{"compound": "V4SiSnC2", "space_group": "P-6m2", "method": "PET-MAD-S 1.6 (machine-learned potential)", "G_VRH [GPa]": 90.57, "E_VRH [GPa]": 231.1, "C11 [GPa]": 280.9, "C12 [GPa]": 102.4, "C13 [GPa]": 138.2, "C33 [GPa]": 229.0}
{"compound": "rock-salt ScSe", "system": "-2% biaxial strain in the (001) plane", "method": "LAK", "electronic DOS in a window of about ±0.2 eV centered on the Fermi energy [states/eV per atom]": 0.597, "Fermi velocity averaged over the Fermi surface [10⁵ m/s]": 6.651, "energy difference ΔE with respect to the unstrained lattice [meV per atom]": 14.10, "mean in-plane normal stress in the tension-positive convention [GPa]": -4.994}
{"compound": "TiCuNi₂", "space_group": "I4/mmm", "method": "DFT-HSE06", "remark": "doubtful: it includes the strain energy of another functional's geometry", "formation enthalpy [eV atom⁻¹]": -0.31}
{"compound": "C15 Ni₂Zr", "method": "DFT-HSE06", "calculated band gap [eV]": 0.00}
{"compound": "ZnPdV₄", "space_group": "P4/mmm", "method": "DFT-HSE06", "V/N [A^3/atom]": 13.6}
{"compound": "AgSc₂P₂O", "space_group": "C2/m", "method": "DFT-r2SCAN", "electronic DOS in a window of about ±0.4 eV centered on the Fermi energy [states/eV per atom]": 0.083}
{"compound": "ZrGe", "space_group": "Cmcm", "method": "DFT-r2SCAN", "unit-cell edge length a [angstrom]": 3.829, "lattice parameter b [angstrom]": 10.14, "cell parameter along the c axis [angstrom]": 3.865, "theoretical density [g/cc]": 7.249, "⟨dNN⟩ [angstrom]": 2.684, "distance from zirconium to the closest atom in its first coordination shell [angstrom]": 2.735}
{"compound": "BaGeO3", "space_group": "R-3", "system": "+1% biaxial strain in the (11-20) plane", "method": "DFT-r2SCAN", "lowest ω_opt(Γ) (< 0 if imaginary) [cm-1]": 87.84, "direction-averaged optical dielectric constant": 3.841, "long-wavelength index of refraction (isotropic average)": 1.960, "measured": "unstrained BaGeO3 (hexagonal): refractive index = 1.726 (at 589 nm, greatest principal value)"}